intermetallic V2CrIr9 (space group P4/mmm, no. 123) / DFT (r2SCAN) / plasma frequency: 5.18 eV / rms Fermi velocity: 4.70 ×10⁵ m/s / resistivity times mean free path: 9.95 ×10⁻¹⁶ Ω m² / lowest plasma frequency: 4.94 eV / highest plasma frequency: 5.30 eV / resistivity times mean free path along best axis: 9.60 ×10⁻¹⁶ Ω m²
C6H4N6 (space group P21/c, no. 14) / hybrid DFT (HSE06) / theoretical band gap: 3.93 eV
K2LiTiAs2 (potassium lithium titanium arsenide) (space group Ibam, no. 72) / r2SCAN+rVV10 / volume: 25.2 Å³/atom
RbTiSnCl6 (space group C2) / r2SCAN+U+rVV10 / field gradient Vzz (Rb): -2.31 ×10²¹ V/m² / field gradient's asymmetry (Rb): 0.99 / quadrupole coupling size (Rb): 7.47 MHz / highest NQR line (Rb): 4.29 MHz / field gradient Vzz (Ti): 6.22 ×10²¹ V/m² / field gradient's asymmetry (Ti): 0.02
Ba5RhI5 (barium rhodium iodide) (space group C2/m, no. 12) / r2SCAN+rVV10 / nearest neighbours (Ba–Rh): 2.90 Å / nearest neighbours (Ba–I): 3.43 Å
intermetallic Mn3Ni4Ga (space group I4/mmm, no. 139) / DFT (r2SCAN) / formation energy: -0.32 eV/atom
NaPaSe2 (sodium protactinium selenide) (space group R-3m, no. 166) / r2SCAN+rVV10 / permittivity at 633 nm (ε1): 1.2 / permittivity at 633 nm (ε2): 4.1
Sc2NiPtSb2 (scandium nickel platinum antimonide) (space group Pm, no. 6) / DFT (r2SCAN) / r2SCAN gap without the coupling: 0.24 eV
intermetallic Cu8ZnAl2 (space group P-1, no. 2) / DFT (r2SCAN) / reflectance (450 nm): 49 % / reflectance (550 nm): 54 % / reflectance (633 nm): 89 % / reflectance (650 nm): 90 %
SrLa7Cu3ZnO16 (space group P1) / DFT (r2SCAN) / electrons per atom (filled shells, La 5d): 1.2 / band centre from the valence band top (filled shells, La 5d): -3.16 eV / electrons per atom (filled shells, La 4f): 0.2 / band centre from the valence band top (filled shells, La 4f): -2.31 eV / electrons per atom (filled shells, Cu 3d): 9.2 / band centre from the valence band top (filled shells, Cu 3d): -2.66 eV
intermetallic Ta2Mn3Ru (space group P63/mmc, no. 194) / DFT (r2SCAN) / plasma frequency: 1.95 eV / rms Fermi velocity: 1.70 ×10⁵ m/s / resistivity times mean free path: 23.8 ×10⁻¹⁶ Ω m² / lowest plasma frequency: 1.81 eV / highest plasma frequency: 2.19 eV / resistivity times mean free path along best axis: 19.2 ×10⁻¹⁶ Ω m²
NiCoFeF6 (nickel cobalt iron fluoride) (space group P42nm, no. 102) / r2SCAN+U / electron density of states mass: 41 m_e / effective density of conduction states at 300 K: 6.7e+21 per cm³ / distance to the next conduction band of its spin: 0.20 eV / hole density of states mass: 26 m_e / effective density of valence states at 300 K: 3.3e+21 per cm³ / distance to the next valence band of its spin: 1.20 eV
intermetallic MoRh3Al2 (space group P4/mmm, no. 123) / DFT (r2SCAN) / volume: 13.6 Å³/atom
KGdMgTe3 (potassium gadolinium magnesium telluride) (space group Cmcm, no. 63) / r2SCAN+rVV10 / largest spin moment within a sphere: 7.03 μB / best other order less best altermagnet: -1.0 meV per magnetic atom
Hf2PdP2 (space group P63/mmc) / DFT (r2SCAN) / states at Fermi level with spin-orbit coupling: 0.17 per eV per atom
RaYbAgSe3 (radium ytterbium silver selenide) (space group Cmcm, no. 63) / r2SCAN+rVV10 / formation energy: -1.65 eV/atom
intermetallic YMg4Ag5 (space group P4/mmm, no. 123) / DFT (r2SCAN) / mean Bader basin volume (Y): 16.7 Å³ / mean Bader basin volume (Mg): 6.4 Å³ / mean Bader basin volume (Ag): 29.9 Å³
intermetallic PdAu2Ga3 (space group Pmc21, no. 26) / DFT (r2SCAN) / bulk modulus: 118 GPa
Ti2GeC (space group R-3m) / DFT (r2SCAN) / mean Bader charge (Ti): 1.54 e / mean Bader charge (Ge): -1.03 e / mean Bader charge (C): -2.05 e
scheelite-type CrCaO4 / DFT (r2SCAN) / mean Bader charge (Ca): 1.68 e / mean Bader charge (Cr): 2.22 e / mean Bader charge (O): -0.97 e
GdCoH6 (space group R-3m) / DFT (r2SCAN) / magnetic moment: 0.00 μB/atom
intermetallic V2Ni6Pd (space group C2/m, no. 12) / DFT (r2SCAN) / unscreened plasma energy of free electrons: 2.89 eV / least unscreened plasma energy over polarisations: 2.52 eV / lowest plasmon: 11.11 eV / plasmonic quality −ε1/ε2 at 633 nm: 0.15 / sunlight absorbed by an opaque piece: 32 % / daylight through a 10 nm film: 8 %
V3ZnN (vanadium zinc nitride) (space group Cmcm, no. 63) / DFT (r2SCAN) / shear modulus: 94.2 GPa / Young's modulus: 238 GPa / Poisson ratio: 0.26 / density: 6.56 g/cm³ / hydrostatic bulk modulus: 168 GPa / universal anisotropy index: 0.44
CaPd7Ge2 (space group I4/mmm) / DFT (r2SCAN) / elastic constant (C11): 180 GPa / elastic constant (C12): 124 GPa / elastic constant (C13): 101 GPa / elastic constant (C33): 183 GPa / elastic constant (C44): 34.1 GPa / elastic constant (C66): 69.2 GPa